## V3AsTe3 [No. 176]
DFT (r2SCAN) results
site magnetic moment (max.): 1.66 μB
magnetization: 0.00 T
energy of the lowest non-ferromagnetic order relative to the ferromagnetic state: -44 meV per magnetic atom

## YGaN2 [No. 33]
HSE06 with spin-orbit coupling where it matters, over all directions results
electron effective mass: 0.36 m0

## HfPdSi [No. 62]
DFT (r2SCAN) results
B0: 181 GPa

## Mn3CrS6 [R-3], (11-26) surface
DFT (r2SCAN) results
remark: on (11−26), next to Cr and S
r2SCAN activation energy for dissociation of adsorbed H2: 0.88 eV
Ea(H2(g) dissociative adsorption, r2SCAN): 0.738 eV
H2 dissociated-state energy with the fragments next to each other (r2SCAN meta-GGA): 0.39 eV
r2SCAN transition-state energy for H2 dissociation: 0.74 eV

## Sr6P3N [No. 14]
DFT (r2SCAN) results
calculated band gap: 1.32 eV

## Cs16KCu15Se16 [No. 12]
HSEsol results
V/N: 33.5 Å³/atom

## HfMoGe(210) surface [No. 62]
RPBE results
remark: on (210), next to Hf and Mo
DFT-RPBE N2 dissociation barrier relative to the adsorbed molecule: 0.86 eV
dissociative chemisorption energy of N2 with fragments on neighbouring sites at the RPBE level: -1.35 eV

## SrSnO2 [Pmmn]
r2SCAN+rVV10 results
calculated direct band gap: 1.40 eV